Simulation summary

HSE predicts that MnNi$_{6}$Cu [P4/mmm] has a total magnetic moment per atom of 1.05 μ_B/atom.
r²SCAN predicts that InTaNi$_{2}$ [P4/mmm] (fixed AlTaNi$_{2}$ cell) has a DOS within ~0.2 eV of E$_{F}$ of 0.725 states/eV per atom, an avg. Fermi velocity v$_{F}$ of 4.672 10⁵ m/s, a shear modulus (VRH average) of 64.77 GPa, a Young's modulus E in the Hill approximation of 181.2 GPa, a stiffness matrix element C11 of 316.8 GPa and a stiffness matrix element C12 of 283.0 GPa.
r²SCAN gives La$_{6}$Co$_{2}$Mn [P$\bar{3}$1m] a compression modulus of 25 GPa.
GGA-PBEsol gives Y$_{3}$Lu$_{3}$Ta$_{2}$O$_{14}$ [C2] (+1.2% shear, axes [010] and [001]) a hole effective mass (harmonic mean over directions) of 1.771 m_0, an energy relative to the unstrained structure of 0.562 meV atom⁻¹ and a shear stress of 1.159 GPa.
MACE-MPA-0 (machine-learned potential) gives CoRuAl [I4mm] a stiffness matrix element C44 of 127.5 GPa, a Hill-averaged Poisson ratio of 0.279, a longitudinal acoustic velocity (polycrystalline average) of 5.591 km s⁻¹, an aggregate shear-wave velocity V$_{S}$ of 3.094 km s⁻¹ and a θ$_{D}$ from the mean sound velocity of 442.6 K.
r2SCAN+rVV10 gives ZrPt$_{3}$Se$_{5}$Te$_{3}$ [P3m1] (+1.5% shear, axes [11$\bar{2}$0] and [1$\bar{1}$00]) a DOS within ~0.4 eV of E$_{F}$ of 0.294 states/eV per atom, an energy relative to the unstrained structure of 0.771 meV atom⁻¹ and a shear stress of 0.723 GPa.
rev-vdW-DF2 predicts that WTaRe2Te8 [Imm2] has an average volume per atom of 25.6 A^3/atom.
r²SCAN predicts that BeSc2SiN4 [I-42m] has a theoretical lowest direct bandgap of 3.015 eV.
GGA-PBEsol predicts that VMnGa [I4mm] (remark: without LO-TO splitting) has a highest Γ-point phonon frequency of 348 1/cm.
GGA-PBEsol predicts that Mg$_{4}$Pd$_{2}$GaAl [P$\bar{6}$m2] has an average volume per atom of 17.7 A^3/atom.
r²SCAN gives C14 TiCr$_{2}$ [P6$_{3}$/mmc] (under biaxial strain of -2% in the (0001) plane) an ε$_{⊥}$ (normal to the (0001) plane) of 2.173 %.
r²SCAN predicts that rock-salt ZnTe [Fm$\bar{3}$m] has a DOS within ~0.2 eV of E$_{F}$ of 0.468 states/eV per atom and an avg. Fermi velocity v$_{F}$ of 6.089 10⁵ m/s.